Calculated properties

Task: estimate the RPBE//rev-vdW-DF2 result for CHOH adsorbed on Ru(0001) already carrying 5.9 O adatoms per square nanometre (1.02 nm² cell) (remark: the same calculation in rev-vdW-DF2 missed its lab check on clean surfaces; an adsorbed state may be short-lived).
Answer: adsorption energy difference from the bare surface (positive if weaker) 0.11 eV

Q: What does rev-vdW-DF2 give for BH2 adsorbed on Mo(110) precovered with 2.3 (Cp) per nm² (1.75 nm² cell) (remark: this method missed its lab check on clean surfaces; the clean surface's cell may differ in width)?
A: The adsorption energy difference from the bare surface (positive if weaker) is -0.06 eV.

Task: estimate the optB88-vdW//rev-vdW-DF2 result for Ir(Me-amd)(CO)2 adsorbed on Ir(111) precovered with 11.2 Al per nm² (1.61 nm² cell, Me-amd: N,N'-dimethylacetamidinate) (remark: the same calculation in rev-vdW-DF2 missed its lab check on clean surfaces; the surface itself rearranges; an adsorbed state may be short-lived; the search may have missed a lower arrangement of the layer; it binds differently on the clean surface).
Answer: adsorption energy difference from the bare surface (positive if weaker) -0.81 eV